DFT results

## amorphous SiO2 with 4.1 OH groups/nm², C atom (in a molecule with no bond to the surface; bonded to 3 H and C) of intact adsorbed BuPO3H2, coverage 0.69 per nm²
PBEsol ΔSCF on r2SCAN+rVV10 geometries results
remark: not checked against measurements; one small patch, and a learned potential made the glass; the surface is metastable, as it has a lower form
core-level C 1s binding-energy shift (relative to C bonded to 3 H and C in gaseous BuPO3H2): -0.91 eV

## bare (0001) surface of α-Al2O3, C atom (bonded to H, 2 C and Mg; C-C 1.41 to 1.42 Å, C-Mg 2.46 Å; one of 2 alike) of intact adsorbed MgCp2, coverage 0.73 per nm²
PBEsol ΔSCF on r2SCAN+rVV10 geometries results
remark: not checked against measurements; partly dissociated, with a bond stretched by over 18%
C 1s CLS (zero at C attached to H, 2 C and Mg in gas-phase Mg(Cp)2): -0.67 eV

## bare (0001)-oriented ruthenium surface, C atom (in C2H6FSi; bonded to 3 H and Si; one of 2 alike) of reacted SiMe3F (split into C2H6FSi (on Ru) and CH3 (on Ru)), coverage 0.99 per nm²
PBEsol ΔSCF on r2SCAN+rVV10 geometries results
remark: not checked against measurements; other products may be lower
core-level C 1s binding-energy shift (relative to C bonded to 3 H and Si in gaseous SiMe3F, after adding the adsorbate-free surface's work function): -1.29 eV

## F-terminated m-HfO2(-111) (18.3 F nm⁻²), C atom (bonded to H, N and C; one of 2 alike) of intact adsorbed pyridine, coverage 0.76 per nm²
PBEsol ΔSCF on r2SCAN+rVV10 geometries results
remark: not checked against measurements; the surface is metastable, as it has a lower form; a bond of the surface opens
core-level C 1s binding-energy shift (relative to C bonded to H, N and C in gaseous pyridine): 0.74 eV

## bare (111)-oriented iridium surface, C atom (in C2H6N; bonded to 3 H and N; one of 2 alike) of the adsorbed product of the step SiMe3* → SiMe2* + Me* (earlier: SiMe3(NMe2) dissociates at its bond to NMe2), coverage 0.98 per nm²
r2SCAN ΔSCF on r2SCAN+rVV10 geometries results
remark: not checked against measurements; the product may have lower forms
C 1s core-electron binding energy shift (ΔCEBE) from C with 3 H and one N as bonded neighbours in an isolated DMATMS molecule, adsorbate-free work function added: -0.69 eV
initial-state C 1s CLS (ref.: C bonded to 3 H and N in gas-phase DMATMS, work function Φ of the adsorbate-free surface added): 1.99 eV
final-state contribution to the C 1s core-level shift relative to C bonded to 3 H and N in gas-phase SiMe3(NMe2) (work function of the adsorbate-free surface added): -2.68 eV

## bare, unpassivated amorphous InGaZnO4, C atom (bonded to 3 H and Pt; one of 3 alike) of intact adsorbed Pt(MeCp)Me3, coverage 0.86 per nm²
HSE06 ΔSCF on r2SCAN+rVV10 geometries results
remark: not checked against measurements; one small patch, and a learned potential made the glass
core-level C 1s binding-energy shift (relative to C bonded to 3 H and Pt in gaseous Pt(MeCp)Me3): 0.78 eV

## cubic diamond (C), B on a lattice site complexed with B on a lattice site, charge 0, atom: C with 1 B at 1.53 Å and 3 C at 1.53 to 1.57 Å, 1.5 Å from the defect
r2SCAN ΔSCF results
remark: such values missed their lab check
C 1s XPS chemical shift relative to the defect-free host: -0.95 eV
initial-state contribution to the C 1s core-level shift relative to the perfect crystal: -0.92 eV
final-state relaxation contribution to the C 1s BE shift from the perfect-lattice value: -0.03 eV

## clean GaN(10-10) surface, C atom (in C2H5S; bonded to 3 H and C) of reacted EtSH (split into C2H5S (on Ga) and H (on N)), coverage 1.01 per nm²
r2SCAN ΔSCF on r2SCAN+rVV10 geometries results
remark: not checked against measurements; other products may be lower
shift in carbon 1s binding energy from that of C bonded to 3 H and C in ethyl mercaptan vapor: -1.35 eV
initial-state part of the C 1s shift (relative to C bonded to 3 H and C in gaseous EtSH): 0.35 eV
final-state (screening) part of the C 1s shift (relative to C bonded to 3 H and C in gaseous EtSH): -1.70 eV

## bare RuAl(110), C atom (in C10H9Ru; bonded to H, 2 C and Ru; one of 6 alike) of reacted RuCp2 (split into C10H9Ru (on Al and Ru) and H (on Ru)), coverage 1.00 per nm²
r2SCAN ΔSCF on r2SCAN+rVV10 geometries results
remark: not checked against measurements; other products may be lower
C 1s XPS chemical shift vs. C bonded to H, 2 C and Ru in RuCp2 vapor with the work function of the adsorbate-free surface added: -0.71 eV
initial-state part of the C 1s shift (relative to C bonded to H, 2 C and Ru in gaseous RuCp2, after adding the adsorbate-free surface's work function): 1.38 eV
final-state (screening) part of the C 1s shift (relative to C bonded to H, 2 C and Ru in gaseous RuCp2, after adding the adsorbate-free surface's work function): -2.09 eV

## bare Si(100) slab with p(2×2) dimer buckling, C atom (bonded to 3 H and Al) of intact adsorbed AlMeCl2, coverage 0.85 per nm²
r2SCAN ΔSCF on r2SCAN+rVV10 geometries results
remark: not checked against measurements; at best metastable, as a reacted form is lower
core-level C 1s binding-energy shift (relative to C bonded to 3 H and Al in gaseous AlMeCl2): -1.29 eV
initial-state part of the C 1s shift (relative to C bonded to 3 H and Al in gaseous AlMeCl2): 0.21 eV
final-state (screening) part of the C 1s shift (relative to C bonded to 3 H and Al in gaseous AlMeCl2): -1.50 eV

## TiN(111) covered by 2/3 ML O + 1/3 ML OH, both on the N sites that continue the bulk lattice, C atom (in C6H19N2Si, which has no bond to the surface; bonded to 3 H and N; C-N 1.49 Å; one of 3 alike) of reacted SiMe2(NMe2)2 (turned into C6H19N2Si (with H from the slab, with no bond to the surface)), coverage 1.08 per nm²
r2SCAN ΔSCF on r2SCAN+rVV10 geometries results
remark: not checked against measurements; an idealized termination; other products may be lower; the hole is probably overscreened in this small cell; a charge-transfer final state, so the main line may lie higher
EB(C 1s) + Φ(adsorbate-free surface) − EB(C 1s, C bonded to 3 H and N in SiMe2(NMe2)2 gas): 0.00 eV
final-state (screening) part of the C 1s shift (relative to C bonded to 3 H and N in gaseous SiMe2(NMe2)2, after adding the adsorbate-free surface's work function): -1.56 eV

## O(2×1)/Mo(110) with threefold-hollow adsorption at θ_O = 0.5, C atom (in CH3O3S; bonded to 3 H and S) of reacted MeSO3H (split into CH3O3S (on Mo) and H (on O)), coverage 0.89 per nm²
RPBE ΔSCF on r2SCAN+rVV10 geometries results
remark: not checked against measurements; other products may be lower; the hole is probably overscreened in this small cell
core-level C 1s binding-energy shift (relative to C bonded to 3 H and S in gaseous MeSO3H, after adding the adsorbate-free surface's work function): -0.92 eV